According to PBE, Zr2Fe2AsI (R3m) (+1.2% shear strain between [1-100] and [0001]) has a mean distance to the nearest neighbour of 2.528 Å, a shortest distance from As to its first shell of neighbours of 2.571 Å and a longest distance from As to its first shell of neighbours of 2.923 Å.
At the PBEsol level, HfZr2Ti2N5 (R3m) (+2.4% biaxial strain in the (0001) plane, other dimensions held) shows a mean distance to the nearest neighbour of 2.228 Å, a shortest distance from Ti to its first shell of neighbours of 2.166 Å and a longest distance from Ti to its first shell of neighbours of 2.233 Å.
According to PBEsol, Ba2F3Cl (R3m) (with the lattice vectors of Sr2F3Cl) has a mean distance to the nearest neighbour of 2.554 Å and a mean distance from the Ba site to its first shell of neighbours of 2.535 Å.
At the PBEsol level, PbZn4SeTe4 (R3m) (with the lattice vectors of PbCd4SeTe4) shows a mean distance to the nearest neighbour of 2.754 Å and a mean distance from the Zn site to its 4 nearest neighbours of 2.744 Å.
According to PBEsol, Sr2ZrO4 (I4/mmm) (with the lattice vectors of Sr2VO4) has a mean distance to the nearest neighbour of 2.071 Å and a mean distance from the Zr site to its 6 nearest neighbours of 1.963 Å.
At the LDA level, PtPdNi2Ge4 (Pm) (+3% shear strain between [100] and [010]) shows a mean distance to the nearest neighbour of 2.363 Å, a shortest distance from Ge to its first shell of neighbours of 2.304 Å and a longest distance from Ge to its first shell of neighbours of 2.799 Å.
According to PBEsol, a sheet of ScAsSe2Te (with the lattice vectors of ScSbSe2Te) has a mean distance to the nearest neighbour of 2.745 Å, a height between the outermost atoms of 6.296 Å and a mean distance from the As site to its 6 nearest neighbours of 2.767 Å.
At the PBEsol level, LuVO3 (Pm-3m) (on the lattice of PrVO3) shows a mean distance to the nearest neighbour of 2.058 Å and a mean distance from the Lu site to its 12 nearest neighbours of 2.688 Å.